Simulation summary

Q: What does r2SCAN give for the (110) surface of La2Ni3Si2 (C2/m) (10.4 Å film)?
A: The density of states within about 0.2 eV of the Fermi energy is 0.694 states/eV per atom.

Q: What does r²SCAN-L give for a sheet of Co₃NiO₈ (R-3m, #166) (2-layer)?
A: The density of states within about 0.2 eV of the Fermi energy is 0.570 states/eV per atom, the spin polarization around the Fermi energy is -88.44 % and the maximum local spin moment is 0.699 Bohr magnetons.

Q: What does r2SCAN give for BaPdZnSb₂(110) (P4/nmm, #129) (d_slab = 9.5 Å)?
A: The density of states within about 0.2 eV of the Fermi energy is 0.384 states/eV per atom.

Task: estimate the rMGGAC result for SrMg₂Rh₂ (P4/mbm, #127).
Answer: density of states within about 0.2 eV of the Fermi energy 0.328 states/eV per atom

Task: estimate the PBEsol result for Li₄IrO₅(100) (I4/m, #87) (d_slab = 9.9 Å).
Answer: density of states within about 0.2 eV of the Fermi energy 0.611 states/eV per atom

Q: What does r²SCAN+rVV10 give for Mn₃Cu₄Ge₂(10-10) (P-62m, #189) (d_slab = 12.0 Å)?
A: The density of states within about 0.2 eV of the Fermi energy is 0.377 states/eV per atom, the spin polarization around the Fermi energy is -12.78 % and the maximum local spin moment is 4.054 Bohr magnetons.

Task: estimate the PBEsol+D3 result for InGa₄Bi(11-20) (P6/mmm, #191) (d_slab = 11.8 Å) (remark: doubtful).
Answer: density of states within about 0.2 eV of the Fermi energy 0.476 states/eV per atom

Task: estimate the PBEsol result for a (010) film of Pt₅In (approximately 12 Å thick, with Cu on the outermost Pt sites).
Answer: density of states within about 0.2 eV of the Fermi energy 0.473 states/eV per atom

Q: What does HSE06 give for NiAu₄Cu₅(101) (P4/mmm, #123) (d_slab = 11.0 Å) (remark: doubtful)?
A: The density of states within about 0.2 eV of the Fermi energy is 0.316 states/eV per atom.

Task: estimate the PBEsol result for Ag₃Cu (P4/nmm, #129).
Answer: density of states within about 0.2 eV of the Fermi energy 0.281 states/eV per atom

Q: What does HISS give for Ti₅In₂Bi(100) (I4/mmm, #139) (d_slab = 6.3 Å)?
A: The density of states within about 0.2 eV of the Fermi energy is 0.670 states/eV per atom.

Task: estimate the LDA result for Ni₂SnSb (P-6m2, #187).
Answer: density of states within about 0.2 eV of the Fermi energy 0.504 states/eV per atom and ⟨vF⟩ 6.452 10⁵ m/s